DFT results

Q: What does optB88-vdW//r²SCAN+rVV10 give for the reaction O-H* + HfCp(NMe2)3 → O-Hf(C5H5)(NMe2)2* + HNMe2 (HfCp(NMe2)3 = (cyclopentadienyl)tris(dimethylamido)hafnium) at a full inhibitor layer of 1-octanethiol (bound by OctSH + OH* → C8H17S* + H2O; 4.2 per nm²) on a-HfO₂ (6.7 OH/nm²) (cell footprint 1.19 nm²) (remark: not checked against measurements; from a constrained structure, not a true saddle; one patch of a glass that a learned potential made)?
A: The transition-state energy relative to the separated reactants is 12.40 eV, the activation barrier from the adsorbed state is 13.38 eV and the transition-state destabilization by the inhibitor (positive if raised), inhibited minus uninhibited surface at their respective best sites is 14.14 eV.

Task: estimate the optB88-vdW//r²SCAN+rVV10 result for the reaction O-H* + MoCl5 → O-MoCl4* + HCl at a full inhibitor layer of bis(dimethylamino)dimethylsilane (bound by SiMe2(NMe2)2 + H* → SiC4H12N* + C2H7N; 2.0 per nm²) on β-Si₃N₄(0001) with surface group densities of 6.0 nm⁻² (OH) and 6.0 nm⁻² (NH) (cell footprint 1.50 nm²) (remark: not checked against measurements; the slab has a lower form).
Answer: transition-state energy relative to the separated reactants 1.66 eV, activation barrier from the adsorbed state 2.44 eV, transition-state destabilization by the inhibitor (positive if raised), inhibited minus uninhibited surface at their respective best sites 1.68 eV and reaction energy from the separated reactants to the separated products 1.14 eV

Q: What does r²SCAN+rVV10 give for the reaction [C6H5N]H* + Hf(NMe2)4 → [C6H5N]Hf(NMe2)3* + HNMe2 (Hf(NMe2)4 = tetrakis(dimethylamido)hafnium) at a full inhibitor layer of aniline (bound by aniline + OH* → C6H6N* + H2O; 3.3 per nm²) on hydroxylated hexagonal La₂O₃(0001) slab with a surface OH concentration of 10.0 nm⁻² (cell footprint 1.20 nm²) (remark: not checked against measurements; a higher saddle may lie on the way; an unconfirmed saddle; other bonds change too; the slab has a lower form; the surface has many forms, and lower ones may exist; the true top may be higher)?
A: The transition-state energy relative to the separated reactants is 0.79 eV and the activation barrier from the adsorbed state is 1.58 eV.

Task: estimate the optB88-vdW//r²SCAN+rVV10 result for the reaction [C4H9S]* + Co(CO)3(NO) → [C4H9S]Co(CO)2(NO)* + CO at a full inhibitor layer of butanethiol (bound by BuSH → C4H9S* + ½ H2; 6.1 per nm²), less one molecule per cell, on clean Cu(111) surface (cell footprint 1.48 nm²) (remark: not checked against measurements; the top may be a constrained point on the way into the layer).
Answer: transition-state energy relative to the separated reactants 0.94 eV and activation barrier from the adsorbed state 1.59 eV

Q: What does ωB97M-V//r²SCAN+rVV10 give for the reaction O-H* + TiCl4 → O-TiCl3* + HCl at a full inhibitor layer of (dimethylamino)trimethylsilane (bound by SiMe3(NMe2) + H* → SiC3H9* + C2H7N; 3.4 per nm²), less one molecule per cell, on amorphous TiO2 with 4.1 OH per nm² (1.46 nm² cell) (remark: not checked against measurements; one patch of a glass that a learned potential made)?
A: The transition-state energy relative to the separated reactants is -0.19 eV, the activation barrier from the adsorbed state is 0.97 eV, the transition-state destabilization by the inhibitor (positive if raised), inhibited minus uninhibited surface at their respective best sites is 0.79 eV, the reaction energy from the separated reactants to the adsorbed products is -0.92 eV and the reaction energy from the separated reactants to the separated products is -0.63 eV.

Task: estimate the r²SCAN+rVV10 result for the reaction MoF6 → MoF4* + F* + F* at a full inhibitor layer of aniline (bound by aniline → C6H6N* + ½ H2; 2.6 per nm²), less one molecule per cell, on bare Mo(110) (1.54 nm² cell) (remark: not checked against measurements; from a constrained structure, not a true saddle).
Answer: transition-state energy relative to the separated reactants -4.44 eV

Q: What does rev-vdW-DF2//r²SCAN+rVV10 give for the reaction MoO(OH)(acac)2* + H2 → MoHO(OH)(acac)* + Hacac on AlN(0001), with NH2 on three in four of the top Al atoms and NH3 on the rest, carrying the product of N-H* + MoO2(acac)2 → N-MoO(OH)(acac)2* (cell footprint 1.00 nm²) (remark: not checked against measurements; an unconfirmed saddle; the polar slab has an unscreened field; the precursor's own reaction is doubtful; the saddle covers only part of the step)?
A: The transition-state energy relative to the separated reactants is 0.81 eV.

Q: What does r²SCAN+rVV10 give for the reaction HfCl4 → HfCl3* + Cl* at a full inhibitor layer of phenol (bound by phenol → C6H5O* + ½ H2; 2.7 per nm²), less one molecule per cell, on bare W(110) (1.48 nm² cell) (remark: not checked against measurements)?
A: The transition-state energy relative to the separated reactants is -1.93 eV, the activation barrier from the adsorbed state is 0.80 eV, the transition-state destabilization by the inhibitor (positive if raised), inhibited minus uninhibited surface at their respective best sites is 1.09 eV and the reaction energy from the separated reactants to the adsorbed products is -2.27 eV.

Q: What does r²SCAN+rVV10 give for the reaction O-H* + MoCl5 → O-MoCl4* + HCl at a full inhibitor layer of pinacolborane (bound by HBpin + H* → BC6H12O2* + H2; 2.7 per nm²), less one molecule per cell, on amorphous Al2O3 with 7.2 OH per nm² (1.11 nm² cell) (remark: not checked against measurements; one patch of a glass that a learned potential made; the slab has a lower form)?
A: The transition-state energy relative to the separated reactants is -0.29 eV, the activation barrier from the adsorbed state is 1.11 eV, the transition-state destabilization by the inhibitor (positive if raised), inhibited minus uninhibited surface at their respective best sites is 1.02 eV, the reaction energy from the separated reactants to the adsorbed products is -1.13 eV and the reaction energy from the separated reactants to the separated products is -1.35 eV.

Q: What does r²SCAN+rVV10 give for the reaction Ru(EtCp)2 → C14H17Ru* + H* (by C-H scission; Ru(EtCp)2 = bis(ethylcyclopentadienyl)ruthenium) at a full inhibitor layer of (3-aminopropyl)triethoxysilane (bound by APTES → SiC9H22NO3* + ½ H2; 1.3 per nm²), less one molecule per cell, on bare Ru(0001) (1.57 nm² cell) (remark: not checked against measurements; a higher saddle may lie on the way)?
A: The transition-state energy relative to the separated reactants is -1.58 eV, the activation barrier from the adsorbed state is 0.24 eV and the transition-state destabilization by the inhibitor (positive if raised), inhibited minus uninhibited surface at their respective best sites is 0.71 eV.

Task: estimate the r²SCAN+rVV10 result for the reaction [C4H9O3P]H* + Ru(EtCp)2 → [C4H9O3P]Ru(EtCp)* + EtCpH (Ru(EtCp)2 = bis(ethylcyclopentadienyl)ruthenium) at a full inhibitor layer of butylphosphonic acid (bound by BuPO3H2 + OH* → PC4H10O3* + H2O; 3.8 per nm²), less one molecule per cell, on disordered RuO₂ on Ru(0001) with an OH density of 3.8 nm⁻² (ruthenium native-oxide model) (cell footprint 1.57 nm²) (remark: not checked against measurements; from a constrained structure, not a true saddle; its electronic state is in doubt; one patch of a glass that a learned potential made; the reference layer relaxed to a lower form).
Answer: transition-state energy relative to the separated reactants 1.39 eV

Q: What does optB88-vdW//r²SCAN+rVV10 give for the reaction [C6H5O3P]H* + Ru(EtCp)2 → [C6H5O3P]Ru(EtCp)* + EtCpH (Ru(EtCp)2 = bis(ethylcyclopentadienyl)ruthenium) at a full inhibitor layer of phenylphosphonic acid (bound by PhPO3H2 → PC6H6O3* + ½ H2; 4.5 per nm²) on clean TiN(100) (cell footprint 1.78 nm²) (remark: not checked against measurements; from a constrained structure, not a true saddle)?
A: The transition-state energy relative to the separated reactants is 6.31 eV.

Q: What does HSE06-D3(BJ)//r²SCAN+rVV10 give for the reaction Mo(C6H6)2 → Mo(C6H6)* + C6H6 on amorphous MoO3 with 4.1 OH per nm² (a model of molybdenum's native oxide) (1.46 nm² cell) (remark: r2SCAN+rVV10 missed its lab check on barriers; a higher saddle may lie on the way; a lower path may exist; a structure isn't fully relaxed; from a constrained structure, not a true saddle; its electronic state is in doubt; one patch of a glass that a learned potential made; other bonds change too; the path was followed in a higher electronic state)?
A: The transition-state energy relative to the separated reactants is -0.92 eV.

Task: estimate the optB88-vdW//r²SCAN+rVV10 result for the reaction [C4H10O3P]* + Ru(tmm)(CO)3 → [C4H10O3P]Ru(tmm)(CO)2* + CO (Ru(tmm)(CO)3 = tricarbonyl(trimethylenemethane)ruthenium) at a full inhibitor layer of butylphosphonic acid (bound by BuPO3H2 → PC4H10O3* + ½ H2; 4.8 per nm²) on clean Pt(111) surface (cell footprint 1.67 nm²) (remark: not checked against measurements; an unconfirmed saddle).
Answer: transition-state energy relative to the separated reactants 1.12 eV and activation barrier from the adsorbed state 1.58 eV

Q: What does HSE06-D3(BJ)//r²SCAN+rVV10 give for the reaction O-[C6H11]* + Ru(EtCp)2 → O-Ru(EtCp)* + [C6H11]EtCp (Ru(EtCp)2 = bis(ethylcyclopentadienyl)ruthenium) at a full inhibitor layer of 3-hexyne (bound by hexyne + H* → C6H11*; 2.8 per nm²), less one molecule per cell, on Cu2O(100) with 5.6 bridging OH per nm² (a model of copper's native oxide) (1.43 nm² cell) (remark: not checked against measurements; from a constrained structure, not a true saddle)?
A: The transition-state energy relative to the separated reactants is 3.46 eV and the activation barrier from the adsorbed state is 4.66 eV.

Task: estimate the HSE06-D3(BJ)//r²SCAN+rVV10 result for the reaction O-[C3H9Si]* + Al(iBu)3 → O-Al(iBu)2* + [C3H9Si]iBu (Al(iBu)3 = triisobutylaluminium) at a full inhibitor layer of (dimethylamino)trimethylsilane (bound by SiMe3(NMe2) + H* → SiC3H9* + C2H7N; 2.8 per nm²), less one molecule per cell, on a-SiO₂ (4.1 OH/nm²) (cell footprint 1.45 nm²) (remark: not checked against measurements; one patch of a glass that a learned potential made; the slab has a lower form).
Answer: transition-state energy relative to the separated reactants 1.48 eV and activation barrier from the adsorbed state 2.59 eV